Computed values

Calculations on PH₃ on the bare (0001) facet of hexagonal La₂O₃ (coverage 0.83 per nm², intact) with r2SCAN+rVV10 (remark: not checked against measurements) yield an adsorption energy (negative if bound) of -0.39 eV. With HSE06-D3//r2SCAN+rVV10, we obtain for SiMe3(OH) adsorbed on Si(111), with one H on each top Si atom (coverage 0.87 per nm², intact) (remark: not checked against measurements) an adsorption energy (negative if bound) of -0.37 eV.